Simulation summary

According to GFN1-xTB (tight binding), ordered Ge0.25Si0.75 [R3m, #160] has a lowest ω_opt(Γ) (< 0 if imaginary) of 79.12 cm-1.
According to DFT (r2SCAN), HfSi3C2Ge2 [Pmm2] has a mean density of states in a window of roughly ±0.2 eV centred on EF of 0.320 states/eV per atom.
According to DFT (PBEsol), Bi1 Ge1 Sb1 Te4 [C2/m, #12] (+1% biaxial strain in the (010) plane) (remark: doubtful: the average over energy may be far from the value at the Fermi level itself, and can even change the other way) has a mean density of states in a window of roughly ±0.4 eV centred on EF of 0.445 states/eV per atom.
At the DFT (PBEsol) level, Ga2 Mg1 O6 Si1 [P-6m2, #187] (at 1.5 GPa) shows a theoretical electronic band gap of 0.86 eV.
At the PET-OMat-S (machine-learned potential) level, F4 Ni3 O2 [Pmn21, #31] (remark: not the ground state; without LO-TO splitting) shows a top zone-centre optical mode of 535 cm-1.
At the DFT (LDA) level, As2 Cu1 Ni1 Sr1 [I-4m2, #119] (-1.5% uniaxial strain along [100]) shows a D(EF) of 0.396 states/eV per atom.
At the SCAN level, Fe3 Ge1 O1 S4 [P-6m2, #187] shows a magnetic moment per atom of 1.33 μB per atom.
According to DFT (PBEsol), Pt1 Ru1 W6 [P4/mmm, #123] has a mean density of states in a window of roughly ±0.2 eV centred on EF of 0.914 states/eV per atom.
At the DFT (PBE) level, cubic K2SiF6 [Fm-3m] (+0.8% uniaxial strain along [001]) shows a static dielectric constant ε0 of 6.1.
According to DFT (r2SCAN), Ag5 Ge2 [R-3m, #166] (remark: doubtful: it includes the strain energy of another functional's geometry) has a formation energy per atom of 0.19 eV atom⁻¹.
According to HSE06@PBE, LiAlZr2Se6 [Pmm2] (at 2 GPa) has a theoretical electronic band gap of 1.53 eV.
At the MACE-MPA-0 (machine-learned potential) level, Ge1 Pt3 Si2 Ti3 [P-6, #174] shows a formation energy per atom of -0.88 eV atom⁻¹.
At the DFT (PBEsol) level, Mg4 N4 V1 [P-43m, #215] (spins alternating (110) planes) shows a magnetic moment per atom of 0.00 μB per atom.
According to PET-OMat-S (machine-learned potential), F4 Mg1 Ni1 [Cmmm, #65] (remark: without LO-TO splitting) has a top zone-centre optical mode of 501 cm-1.
At the rev-vdW-DF2 level, Hf1 Se1 Te1 [P-6m2, #187] (on the lattice of MoSeTe) shows a mean density of states in a window of roughly ±0.2 eV centred on EF of 0.723 states/eV per atom.
At the DFT (PBE) level, Cd3 S2 Se1 [P2/m, #10] shows a mean density of states in a window of roughly ±0.4 eV centred on EF of 0.090 states/eV per atom.